{"formula": "WN", "sg": "No. 221", "case": "K impurity, chemical-potential range limited by precipitation of the pure elements or by vacancies forming spontaneously, without other compounds as competing phases", "xc": "r2SCAN meta-GGA", "remark": "not checked against measurements", "activation energy for interstitial diffusion at equilibrium under W-rich conditions, referenced to the most stable site [eV]": 3.44, "activation energy for interstitial diffusion at equilibrium under N-rich conditions, referenced to the most stable site [eV]": 3.44}
{"formula": "ZrSi₂", "sg": "No. 63", "case": "Sn impurity, chemical-potential range limited by precipitation of the pure elements or by vacancies forming spontaneously, without other compounds as competing phases", "xc": "PBEsol on r2SCAN geometries", "remark": "not checked against measurements", "activation energy for interstitial diffusion at equilibrium under Zr-rich conditions, referenced to the most stable site [eV]": 6.23, "activation energy for interstitial diffusion at equilibrium under Si-rich conditions, referenced to the most stable site [eV]": 5.09}
{"formula": "Ta₄N₅", "sg": "No. 87", "case": "Re impurity, chemical-potential range limited by precipitation of the pure elements or by vacancies forming spontaneously, without other compounds as competing phases", "xc": "RPBE on r2SCAN geometries", "remark": "not checked against measurements; this route is in doubt", "activation energy for interstitial diffusion at equilibrium under Ta-rich conditions, referenced to the most stable site [eV]": 5.06, "activation energy for interstitial diffusion at equilibrium under N-rich conditions, referenced to the most stable site [eV]": 6.82}
{"formula": "Ni₂Si", "sg": "No. 62", "case": "Al impurity, chemical-potential range limited by precipitation of the pure elements or by vacancies forming spontaneously, without other compounds as competing phases", "xc": "PBEsol on r2SCAN geometries", "remark": "not checked against measurements", "activation energy for interstitial diffusion at equilibrium under Ni-rich conditions, referenced to the most stable site [eV]": 6.08, "activation energy for interstitial diffusion at equilibrium under Si-rich conditions, referenced to the most stable site [eV]": 4.46}
{"formula": "Ta", "sg": "Im-3m", "case": "dissolved Cr", "xc": "PBEsol on r2SCAN geometries", "remark": "the same calculation in r2SCAN missed its lab check", "Q_int (equilibrium, from the most stable site) [eV]": 3.62}
{"formula": "TiSi", "sg": "No. 62", "case": "Ru impurity, chemical-potential range limited by precipitation of the pure elements or by vacancies forming spontaneously, without other compounds as competing phases", "xc": "PBEsol on r2SCAN geometries", "remark": "not checked against measurements", "activation energy for interstitial diffusion at equilibrium under Ti-rich conditions, referenced to the most stable site [eV]": 4.55, "activation energy for interstitial diffusion at equilibrium under Si-rich conditions, referenced to the most stable site [eV]": 4.85}
{"formula": "IrSi", "sg": "No. 62", "case": "Pt impurity, chemical-potential range limited by precipitation of the pure elements or by vacancies forming spontaneously, without other compounds as competing phases", "xc": "r2SCAN meta-GGA", "remark": "not checked against measurements", "activation energy for interstitial diffusion at equilibrium under Ir-rich conditions, referenced to the most stable site [eV]": 3.80, "activation energy for interstitial diffusion at equilibrium under Si-rich conditions, referenced to the most stable site [eV]": 5.26}
{"formula": "NbN", "sg": "No. 187", "case": "Na impurity, chemical-potential range limited by precipitation of the pure elements or by vacancies forming spontaneously, without other compounds as competing phases", "xc": "RPBE on r2SCAN geometries", "remark": "not checked against measurements; a structure wasn't relaxed in its final electronic state", "activation energy for interstitial diffusion at equilibrium under Nb-rich conditions, referenced to the most stable site [eV]": 8.48, "activation energy for interstitial diffusion at equilibrium under N-rich conditions, referenced to the most stable site [eV]": 10.39}
{"formula": "HfC", "sg": "No. 225", "case": "Ru impurity, chemical-potential range limited by precipitation of the pure elements or by vacancies forming spontaneously, without other compounds as competing phases", "xc": "optB86b-vdW on r2SCAN geometries", "remark": "not checked against measurements", "activation energy for interstitial diffusion at equilibrium under Hf-rich conditions, referenced to the most stable site [eV]": 6.02, "activation energy for interstitial diffusion at equilibrium under C-rich conditions, referenced to the most stable site [eV]": 7.43}
{"formula": "MoN", "sg": "No. 62", "case": "Os impurity, chemical-potential range limited by precipitation of the pure elements or by vacancies forming spontaneously, without other compounds as competing phases", "xc": "r2SCAN meta-GGA", "remark": "not checked against measurements; the perfect host can distort, which makes this less sure; this route is in doubt", "activation energy for interstitial diffusion at equilibrium under Mo-rich conditions, referenced to the most stable site [eV]": 8.78, "activation energy for interstitial diffusion at equilibrium under N-rich conditions, referenced to the most stable site [eV]": 9.80}
{"formula": "Nb", "sg": "No. 229", "case": "Ir impurity", "xc": "optB86b-vdW on r2SCAN geometries", "remark": "the same calculation in r2SCAN missed its lab check", "Q_int (equilibrium, from the most stable site) [eV]": 4.01}
{"formula": "HfB₂", "sg": "No. 191", "case": "V impurity, chemical-potential range limited by precipitation of the pure elements or by vacancies forming spontaneously, without other compounds as competing phases", "xc": "PBEsol on r2SCAN geometries", "remark": "not checked against measurements; may not be converged with the cell's size; this route is in doubt", "activation energy for interstitial diffusion at equilibrium under Hf-rich conditions, referenced to the most stable site [eV]": 10.44, "activation energy for interstitial diffusion at equilibrium under B-rich conditions, referenced to the most stable site [eV]": 13.68}
{"formula": "W2C", "sg": "P-31m", "case": "dissolved Zn, rich limits set by the pure elements or spontaneous vacancies, ignoring other compounds", "xc": "PBEsol on r2SCAN geometries", "remark": "not checked against measurements", "activation energy for interstitial diffusion at equilibrium under W-rich conditions, referenced to the most stable site [eV]": 4.45, "activation energy for interstitial diffusion at equilibrium under C-rich conditions, referenced to the most stable site [eV]": 4.56}
{"formula": "TaN", "sg": "No. 189", "case": "Au impurity, chemical-potential range limited by precipitation of the pure elements or by vacancies forming spontaneously, without other compounds as competing phases", "xc": "optB86b-vdW on r2SCAN geometries", "remark": "not checked against measurements; may not be converged with the cell's size; this route is in doubt", "activation energy for interstitial diffusion at equilibrium under Ta-rich conditions, referenced to the most stable site [eV]": 7.40, "activation energy for interstitial diffusion at equilibrium under N-rich conditions, referenced to the most stable site [eV]": 10.08}
{"formula": "Mo2C", "sg": "Pbcn", "case": "dissolved Na, rich limits set by the pure elements or spontaneous vacancies, ignoring other compounds", "xc": "RPBE on r2SCAN geometries", "remark": "not checked against measurements", "activation energy for interstitial diffusion at equilibrium under Mo-rich conditions, referenced to the most stable site [eV]": 4.79, "activation energy for interstitial diffusion at equilibrium under C-rich conditions, referenced to the most stable site [eV]": 5.06}
{"formula": "Ta₂C", "sg": "No. 164", "case": "Nb impurity, chemical-potential range limited by precipitation of the pure elements or by vacancies forming spontaneously, without other compounds as competing phases", "xc": "optB86b-vdW on r2SCAN geometries", "remark": "not checked against measurements; a lower, disordered structure isn't counted; this route is in doubt", "activation energy for interstitial diffusion at equilibrium under Ta-rich conditions, referenced to the most stable site [eV]": 10.45, "activation energy for interstitial diffusion at equilibrium under C-rich conditions, referenced to the most stable site [eV]": 11.45}
{"formula": "W", "sg": "Pm-3n", "case": "dissolved Pd", "xc": "r2SCAN meta-GGA", "remark": "this method missed its lab check", "Q_int (equilibrium, from the most stable site) [eV]": 7.38}
{"formula": "Nb2N", "sg": "P-31m", "case": "dissolved In, rich limits set by the pure elements or spontaneous vacancies, ignoring other compounds", "xc": "optB86b-vdW on r2SCAN geometries", "remark": "not checked against measurements; a lower, disordered structure isn't counted; this route is in doubt", "activation energy for interstitial diffusion at equilibrium under Nb-rich conditions, referenced to the most stable site [eV]": 5.98, "activation energy for interstitial diffusion at equilibrium under N-rich conditions, referenced to the most stable site [eV]": 7.56}
{"formula": "RhSi", "sg": "Pnma", "case": "dissolved Ge, rich limits set by the pure elements or spontaneous vacancies, ignoring other compounds", "xc": "optB86b-vdW on r2SCAN geometries", "remark": "not checked against measurements", "activation energy for interstitial diffusion at equilibrium under Rh-rich conditions, referenced to the most stable site [eV]": 4.73, "activation energy for interstitial diffusion at equilibrium under Si-rich conditions, referenced to the most stable site [eV]": 3.17}
{"formula": "IrO2", "sg": "P42/mnm", "case": "dissolved Mo, rich limits set by the pure elements or spontaneous vacancies, ignoring other compounds", "xc": "RPBE on r2SCAN geometries", "remark": "not checked against measurements", "activation energy for interstitial diffusion at equilibrium under Ir-rich conditions, referenced to the most stable site [eV]": 6.02, "activation energy for interstitial diffusion at equilibrium under O-rich conditions, referenced to the most stable site [eV]": 7.85}
{"formula": "V₂N", "sg": "No. 162", "case": "Ga impurity, chemical-potential range limited by precipitation of the pure elements or by vacancies forming spontaneously, without other compounds as competing phases", "xc": "r2SCAN meta-GGA", "remark": "not checked against measurements", "activation energy for interstitial diffusion at equilibrium under V-rich conditions, referenced to the most stable site [eV]": 4.13, "activation energy for interstitial diffusion at equilibrium under N-rich conditions, referenced to the most stable site [eV]": 5.77}
{"formula": "TiSi2", "sg": "Cmcm", "case": "dissolved Cd, rich limits set by the pure elements or spontaneous vacancies, ignoring other compounds", "xc": "r2SCAN meta-GGA", "remark": "not checked against measurements", "activation energy for interstitial diffusion at equilibrium under Ti-rich conditions, referenced to the most stable site [eV]": 6.53, "activation energy for interstitial diffusion at equilibrium under Si-rich conditions, referenced to the most stable site [eV]": 5.83}
{"formula": "Zr", "sg": "No. 194", "case": "Li impurity", "xc": "PBEsol on r2SCAN geometries", "remark": "the same calculation in r2SCAN missed its lab check", "Q_int (equilibrium, from the most stable site) [eV]": 1.81}
{"formula": "NiSi", "sg": "No. 62", "case": "Os impurity, chemical-potential range limited by precipitation of the pure elements or by vacancies forming spontaneously, without other compounds as competing phases", "xc": "PBEsol on r2SCAN geometries", "remark": "not checked against measurements", "activation energy for interstitial diffusion at equilibrium under Ni-rich conditions, referenced to the most stable site [eV]": 3.88, "activation energy for interstitial diffusion at equilibrium under Si-rich conditions, referenced to the most stable site [eV]": 5.06}